{"compound": "clean silicon (001) 2×1 surface under an equibiaxial in-plane strain of +1.5%", "system": "reaction GeH4(g) → GeH3* + H* (dissociative adsorption) at the two atoms of one dimer (bare Si and bare Si), A = 2.44 nm² per surface cell", "method": "rev-vdW-DF2//r2SCAN+rVV10", "remark": "r2SCAN+rVV10 missed its lab check on barriers", "activation barrier from the adsorbed state [eV]": 0.34, "relative energy of the transition state (zero = separated reactants) [eV]": -0.10, "ΔE‡_rev [eV]": 2.07, "ΔE‡_overall, largest rise from any state to a subsequent one [eV]": 0.34}
{"compound": "an isolated pair of neutral Cl and Ni atoms", "system": "lowest electronic state found, the interaction energy over the bare nuclei's repulsion", "method": "scalar-relativistic r2SCAN", "remark": "not checked against measurements", "screening function φ(0.2 Å)": 0.263, "screening function φ(0.25 Å)": 0.206, "screening function φ(0.3 Å)": 0.160, "screening function φ(0.35 Å)": 0.125, "screening function φ(0.4 Å)": 0.0993, "screening function φ(0.45 Å)": 0.0804}
{"compound": "(101) surface of α-cristobalite SiO2 with a single-silanol density of 4.9 nm⁻²", "system": "C atom (in C7H11NZr; bonded to H, 2 C and Zr; one of 5 alike) of the adsorbed product of the step O-Zr(C5H5)(NMe2)2* + H → O-Zr(C5H5)(NMe2)* + HNMe2 (earlier: ZrCp(NMe2)3 binds at O-H and loses NMe2 as HNMe2), 0.61 nm⁻² coverage", "method": "r2SCAN+rVV10", "remark": "the product may have lower forms", "internuclear distance of the carbon-hydrogen bond [Å]": 1.08, "min. C-C bond distance [Å]": 1.42, "longest C-C bond distance [Å]": 1.43, "internuclear distance of the carbon-zirconium bond [Å]": 2.45, "z coordinate relative to the highest non-hydrogen atom of the slab without adsorbate [Å]": 3.4}
{"compound": "CuAl2", "space_group": "I4/mcm", "system": "free-standing 0.37 nm thick (101) film, 6 atomic layers, both faces Al-terminated and cut 0.34 Å above the next Cu layer", "method": "r²SCAN", "remark": "not checked against measurements", "energy ΔE above the bulk crystalline phase (T = 0 K) [eV/atom]": 0.601, "excess energy per unit nominal surface area at 0 K [J/m²]": 1.26}
{"compound": "reaction Ru(chd)* → Ru* + chd* on Al-terminated RuAl(100)", "system": "chd: 1,3-cyclohexadiene", "method": "RPBE//rev-vdW-DF2", "remark": "this method puts whole depositions too far uphill", "reaction energy for separately adsorbed reactants and products [eV]": 0.86}
{"compound": "cubic boron arsenide", "system": "nitrogen interstitial, +1 charge state, 1 × 10²⁰ defects per cm³, at 300 K within the relaxation time approximation, excluding scattering by free carriers", "method": "PBEsol (partly with r2SCAN force constants) + T-matrix and Boltzmann transport", "remark": "the same calculation in r2SCAN missed its lab check on dopants that give free carriers; from a small supercell, whose images affect the defect strongly; rough, as an atom is too loosely held to be harmonic; rough, as its distortion may be an artifact of one k-point", "frequency up to which the spectral thermal conductivity integrates to 50% of κ_lat [THz]": 3.8, "phonon MFP Λ at κ_cum/κL = 50% [nm]": 160}
{"compound": "acetic acid adsorbed on bare monoclinic HfO2(001)", "system": "molecular adsorption, coverage 0.95 nm⁻²", "method": "r2SCAN+rVV10", "remark": "the surface is metastable, as it has a lower form; at best metastable, as a reacted form is lower in r2SCAN+rVV10; a bond of the surface opens", "length of the shortest adsorbate-to-surface O-Hf bond [Å]": 1.99, "length of the shortest adsorbate-to-surface C-O bond [Å]": 1.41, "shortest H···O hydrogen-bond distance in O-H···O, adsorbate as donor [Å]": 2.20, "largest change in C–O bond distance upon adsorption [Å]": 0.143, "largest change in O–H bond distance upon adsorption [Å]": 0.009, "largest C-C bond length change, adsorbed minus free molecule [Å]": 0.006}
{"compound": "bare (110)-oriented molybdenum surface", "system": "C atom (in C5H5; bonded to H and 2 C, and to Mo of the surface) of the adsorbed product of the step RuCp2 → Ru(C5H5)* + C5H5*, 0.89 nm⁻² coverage", "method": "PBEsol ΔSCF on r2SCAN+rVV10 geometries", "remark": "its lab check passed, but had no case like this; the product may have lower forms", "C 1s core-level binding energy (CLBE, Fermi-level reference, aligned to one measured peak) [eV]": 284.16}
{"compound": "a-InGaZnO4 (low density, 4.75 g/cc)", "system": "In atom (bonded to 4 O at 2.02 to 2.09 Å), melt-quench model no. 8, without defects", "method": "HSE06 on r2SCAN geometries", "remark": "such values missed their lab check, which had only other elements; a learned potential made the glass", "¹¹⁵In NQCC (C_Q) [MHz]": -231}
{"compound": "bare α-Al2O3(0001)", "system": "C atom (bonded to H, N and C; one of 2 alike) of intact adsorbed pyridine, coverage 0.73 per nm²", "method": "r2SCAN ΔSCF on r2SCAN+rVV10 geometries", "remark": "not checked against measurements", "initial-state part of the C 1s shift (relative to C bonded to H, N and C in gaseous pyridine) [eV]": 1.63}
{"compound": "isolated neutral Br–Pd atom pair", "system": "lowest state found, E(AB) − E(A) − E(B)", "method": "scalar-relativistic LDA", "remark": "not checked against measurements", "potential energy of interaction with the atoms 2.2 Å apart [eV]": -3.214}
{"compound": "gas-phase reaction WO2Me2 → WO2Me + Me", "method": "a collision-limit estimate on ωB97M(2)//PBE0-D3(BJ)", "remark": "not checked against measurements", "upper limit of log10 k∞ (k∞ in s⁻¹) at 200 °C": -19.6, "upper limit of log10 k∞ (k∞ in s⁻¹) at 300 °C": -13.0, "upper limit of log10 k∞ (k∞ in s⁻¹) at 400 °C": -8.3}
{"compound": "H_i at the fcc Cu asymmetric Σ75 (3 -4 0)/(2 -11 10) GB (52.2° misorientation)", "system": "ML-potential energy ranking 137 of 151 (1 = lowest energy), solute loading 1.04 atoms per nm²", "method": "RPBE", "remark": "not checked against measurements", "solute segregation energy with respect to the most stable solute site in bulk Cu (negative for attraction) [eV]": 0.17}
{"compound": "SnCl4 adsorbed on the Ru(0001)(2×2)-O surface with O in hcp hollows at 1/4 ML", "system": "coverage 0.99 per nm², reacted: split into SnCl3 (on O and Ru) and Cl (on Ru), 1 Sn-Cl bond opened", "method": "r2SCAN+rVV10", "Bader charge of the adsorbate, summed over its original atoms [e]": -0.86, "adsorption-induced work function change [eV]": -0.38}
{"compound": "reaction Al(C2H5)3* → Al(C2H5)2* + C2H5* on Al/Ni-terminated NiAl(110) precovered with 6.4 Cl per nm²", "system": "in-plane cell area 0.94 nm²", "method": "RPBE//rev-vdW-DF2", "remark": "the layer rearranges into a higher form than its reference, and a lower one may exist; the search may have missed a lower arrangement of the layer", "ETS relative to the gas-phase reactant [eV]": 1.46}
{"compound": "the reaction Co(CH3C(O)CHC(CH2)O)(acac)* → Co(acac)* + CH3C(O)CHC(CH2)O* on Al/Co-terminated CoAl(110)", "system": "acac: acetylacetonate", "method": "r2SCAN+rVV10//rev-vdW-DF2", "remark": "this method puts whole depositions too far uphill; the program warned about an electronic state; the energy of spin polarization is rev-vdW-DF2's; the slab's lower magnetic state isn't used", "reaction energy for separately adsorbed reactants and products [eV]": -0.10}